DFT results

Within a collision-limit estimate on ωB97M-V//PBE0-D3(BJ), the gas-phase reaction FeF2 → FeF + F (remark: not checked against measurements; a ground state's spin is unsure) is found to have a common logarithm of an upper bound on the high-pressure-limit rate constant in s⁻¹ at 200 °C of -45.4, a common logarithm of an upper bound on the high-pressure-limit rate constant in s⁻¹ at 300 °C of -34.5 and a common logarithm of an upper bound on the high-pressure-limit rate constant in s⁻¹ at 400 °C of -26.9.
the gas-phase reaction Co(dmap)3 → Co(dmap)2 + dmap (dmap: 1-dimethylamino-2-propoxo) was studied in a collision-limit estimate on r2SCAN-D4//PBE0-D3(BJ) (remark: not checked against measurements; a ground state's spin is unsure), where its common logarithm of an upper bound on the high-pressure-limit rate constant in s⁻¹ at 200 °C equals 3.7, its common logarithm of an upper bound on the high-pressure-limit rate constant in s⁻¹ at 300 °C equals 6.7 and its common logarithm of an upper bound on the high-pressure-limit rate constant in s⁻¹ at 400 °C equals 8.9.
Within a collision-limit estimate on ωB97M-V//PBE0-D3(BJ), the gas-phase reaction Ni(CO)3(SMe2) → Ni(CO)2(SMe2) + CO (remark: not checked against measurements; unsure, as CCSD(T) disagrees) is found to have a common logarithm of an upper bound on the high-pressure-limit rate constant in s⁻¹ at 200 °C of 7.6, a common logarithm of an upper bound on the high-pressure-limit rate constant in s⁻¹ at 300 °C of 9.4 and a common logarithm of an upper bound on the high-pressure-limit rate constant in s⁻¹ at 400 °C of 10.7.
the gas-phase reaction BiPhCl2 → BiCl2 + Ph was studied in a collision-limit estimate on r2SCAN-D4//PBE0-D3(BJ) (remark: not checked against measurements), where its common logarithm of an upper bound on the high-pressure-limit rate constant in s⁻¹ at 200 °C equals -5.6, its common logarithm of an upper bound on the high-pressure-limit rate constant in s⁻¹ at 300 °C equals -1.3 and its common logarithm of an upper bound on the high-pressure-limit rate constant in s⁻¹ at 400 °C equals 1.7.
the gas-phase reaction BMe2F → BMeF + Me was studied in a collision-limit estimate on r2SCAN-D4//PBE0-D3(BJ) (remark: not checked against measurements), where its common logarithm of an upper bound on the high-pressure-limit rate constant in s⁻¹ at 200 °C equals -26.7, its common logarithm of an upper bound on the high-pressure-limit rate constant in s⁻¹ at 300 °C equals -18.8 and its common logarithm of an upper bound on the high-pressure-limit rate constant in s⁻¹ at 400 °C equals -13.2.
the gas-phase reaction GaCl2(OMe) → GaCl2 + OMe was studied in a collision-limit estimate on ωB97M-V//PBE0-D3(BJ) (remark: not checked against measurements), where its common logarithm of an upper bound on the high-pressure-limit rate constant in s⁻¹ at 200 °C equals -19.8, its common logarithm of an upper bound on the high-pressure-limit rate constant in s⁻¹ at 300 °C equals -13.1 and its common logarithm of an upper bound on the high-pressure-limit rate constant in s⁻¹ at 400 °C equals -8.4.
Within a collision-limit estimate on PBE0-D3(BJ), the gas-phase reaction SnCl3(NSi2H6) → SnCl3 + NSi2H6 (NSi2H6: disilylamido) (remark: not checked against measurements) is found to have a common logarithm of an upper bound on the high-pressure-limit rate constant in s⁻¹ at 200 °C of -14.3, a common logarithm of an upper bound on the high-pressure-limit rate constant in s⁻¹ at 300 °C of -8.3 and a common logarithm of an upper bound on the high-pressure-limit rate constant in s⁻¹ at 400 °C of -4.2.
Within a collision-limit estimate on PBE0-D3(BJ), the gas-phase reaction SiI(OMe)3 → SiI(OMe)2 + OMe (remark: not checked against measurements) is found to have a common logarithm of an upper bound on the high-pressure-limit rate constant in s⁻¹ at 200 °C of -31.5, a common logarithm of an upper bound on the high-pressure-limit rate constant in s⁻¹ at 300 °C of -22.6 and a common logarithm of an upper bound on the high-pressure-limit rate constant in s⁻¹ at 400 °C of -16.3.
Within a collision-limit estimate on ωB97M(2)//PBE0-D3(BJ), the gas-phase reaction SnMe3(OPh) → SnMe3 + OPh (remark: not checked against measurements) is found to have a common logarithm of an upper bound on the high-pressure-limit rate constant in s⁻¹ at 200 °C of -14.0, a common logarithm of an upper bound on the high-pressure-limit rate constant in s⁻¹ at 300 °C of -8.3 and a common logarithm of an upper bound on the high-pressure-limit rate constant in s⁻¹ at 400 °C of -4.2.
Within a collision-limit estimate on ωB97M(2)//PBE0-D3(BJ), the gas-phase reaction Ca(OEt)2 → Ca(OEt) + OEt (remark: not checked against measurements) is found to have a common logarithm of an upper bound on the high-pressure-limit rate constant in s⁻¹ at 200 °C of -24.9, a common logarithm of an upper bound on the high-pressure-limit rate constant in s⁻¹ at 300 °C of -17.3 and a common logarithm of an upper bound on the high-pressure-limit rate constant in s⁻¹ at 400 °C of -12.0.
Within a collision-limit estimate on PBE0-D3(BJ), the gas-phase reaction InCl2(OtBu) → InCl(OtBu) + Cl (remark: not checked against measurements) is found to have a common logarithm of an upper bound on the high-pressure-limit rate constant in s⁻¹ at 200 °C of -22.3, a common logarithm of an upper bound on the high-pressure-limit rate constant in s⁻¹ at 300 °C of -15.4 and a common logarithm of an upper bound on the high-pressure-limit rate constant in s⁻¹ at 400 °C of -10.6.
Within a collision-limit estimate on ωB97M-V//PBE0-D3(BJ), the gas-phase reaction MoO2Cl2(SMe2) → MoO2Cl2 + Me2S (remark: not checked against measurements) is found to have a common logarithm of an upper bound on the high-pressure-limit rate constant in s⁻¹ at 200 °C of 12.5.
Within a collision-limit estimate on r2SCAN-D4//PBE0-D3(BJ), the gas-phase reaction [LiI]2 → 2 LiI (remark: not checked against measurements) is found to have a common logarithm of an upper bound on the high-pressure-limit rate constant in s⁻¹ at 200 °C of -3.9, a common logarithm of an upper bound on the high-pressure-limit rate constant in s⁻¹ at 300 °C of -0.4 and a common logarithm of an upper bound on the high-pressure-limit rate constant in s⁻¹ at 400 °C of 2.0.
Within a collision-limit estimate on CCSD(T)//PBE0-D3(BJ), the gas-phase reaction Y(tBu)Cl2 → YCl2 + tBu (remark: not checked against measurements) is found to have a common logarithm of an upper bound on the high-pressure-limit rate constant in s⁻¹ at 200 °C of -8.5, a common logarithm of an upper bound on the high-pressure-limit rate constant in s⁻¹ at 300 °C of -3.6 and a common logarithm of an upper bound on the high-pressure-limit rate constant in s⁻¹ at 400 °C of -0.2.
Within a collision-limit estimate on PBE0-D3(BJ), the gas-phase reaction SiH2 → SiH + H (remark: not checked against measurements) is found to have a common logarithm of an upper bound on the high-pressure-limit rate constant in s⁻¹ at 200 °C of -17.5, a common logarithm of an upper bound on the high-pressure-limit rate constant in s⁻¹ at 300 °C of -11.6 and a common logarithm of an upper bound on the high-pressure-limit rate constant in s⁻¹ at 400 °C of -7.5.
Within a collision-limit estimate on PBE0-D3(BJ), the gas-phase reaction As(NMe2) → As + NMe2 (remark: not checked against measurements; a ground state's spin is unsure) is found to have a common logarithm of an upper bound on the high-pressure-limit rate constant in s⁻¹ at 200 °C of -6.0, a common logarithm of an upper bound on the high-pressure-limit rate constant in s⁻¹ at 300 °C of -2.0 and a common logarithm of an upper bound on the high-pressure-limit rate constant in s⁻¹ at 400 °C of 0.8.
the gas-phase reaction Ge(NMe2)3(OiPr) → Ge(NMe2)2(OiPr) + NMe2 was studied in a collision-limit estimate on ωB97M(2)//PBE0-D3(BJ) (remark: not checked against measurements), where its common logarithm of an upper bound on the high-pressure-limit rate constant in s⁻¹ at 200 °C equals -14.5, its common logarithm of an upper bound on the high-pressure-limit rate constant in s⁻¹ at 300 °C equals -8.4 and its common logarithm of an upper bound on the high-pressure-limit rate constant in s⁻¹ at 400 °C equals -4.1.
the gas-phase reaction [Mg(tBu)2]2 → 2 Mg(tBu)2 was studied in a collision-limit estimate on r2SCAN-D4//PBE0-D3(BJ) (remark: not checked against measurements), where its common logarithm of an upper bound on the high-pressure-limit rate constant in s⁻¹ at 200 °C equals 5.8, its common logarithm of an upper bound on the high-pressure-limit rate constant in s⁻¹ at 300 °C equals 8.3 and its common logarithm of an upper bound on the high-pressure-limit rate constant in s⁻¹ at 400 °C equals 10.0.
Within a collision-limit estimate on PBE0-D3(BJ), the gas-phase reaction GaMe2(NCO) → GaMe2 + NCO (remark: not checked against measurements) is found to have a common logarithm of an upper bound on the high-pressure-limit rate constant in s⁻¹ at 200 °C of -31.3, a common logarithm of an upper bound on the high-pressure-limit rate constant in s⁻¹ at 300 °C of -22.6 and a common logarithm of an upper bound on the high-pressure-limit rate constant in s⁻¹ at 400 °C of -16.5.
the gas-phase reaction SnH3(NHMe) → SnH3 + NHMe was studied in a collision-limit estimate on CCSD(T)//PBE0-D3(BJ) (remark: not checked against measurements), where its common logarithm of an upper bound on the high-pressure-limit rate constant in s⁻¹ at 200 °C equals -12.8, its common logarithm of an upper bound on the high-pressure-limit rate constant in s⁻¹ at 300 °C equals -7.4 and its common logarithm of an upper bound on the high-pressure-limit rate constant in s⁻¹ at 400 °C equals -3.7.
Within a collision-limit estimate on r2SCAN-D4//PBE0-D3(BJ), the gas-phase reaction SnMe3(tBu) → SnMe3 + tBu (remark: not checked against measurements) is found to have a common logarithm of an upper bound on the high-pressure-limit rate constant in s⁻¹ at 200 °C of -3.7, a common logarithm of an upper bound on the high-pressure-limit rate constant in s⁻¹ at 300 °C of 0.5 and a common logarithm of an upper bound on the high-pressure-limit rate constant in s⁻¹ at 400 °C of 3.4.
the gas-phase reaction Ir(CO)3(NO) → Ir(CO)3 + NO was studied in a collision-limit estimate on CCSD(T)//PBE0-D3(BJ) (remark: not checked against measurements), where its common logarithm of an upper bound on the high-pressure-limit rate constant in s⁻¹ at 200 °C equals -1.0, its common logarithm of an upper bound on the high-pressure-limit rate constant in s⁻¹ at 300 °C equals 2.6 and its common logarithm of an upper bound on the high-pressure-limit rate constant in s⁻¹ at 400 °C equals 5.0.
the gas-phase reaction ScCp2(iPr) → ScCp2 + iPr was studied in a collision-limit estimate on ωB97M-V//PBE0-D3(BJ) (remark: not checked against measurements), where its common logarithm of an upper bound on the high-pressure-limit rate constant in s⁻¹ at 200 °C equals -3.8, its common logarithm of an upper bound on the high-pressure-limit rate constant in s⁻¹ at 300 °C equals 0.4 and its common logarithm of an upper bound on the high-pressure-limit rate constant in s⁻¹ at 400 °C equals 3.3.
Within a collision-limit estimate on r2SCAN-D4//PBE0-D3(BJ), the gas-phase reaction PbBr3 → PbBr2 + Br (remark: not checked against measurements) is found to have a common logarithm of an upper bound on the high-pressure-limit rate constant in s⁻¹ at 200 °C of 4.9, a common logarithm of an upper bound on the high-pressure-limit rate constant in s⁻¹ at 300 °C of 6.9 and a common logarithm of an upper bound on the high-pressure-limit rate constant in s⁻¹ at 400 °C of 8.3.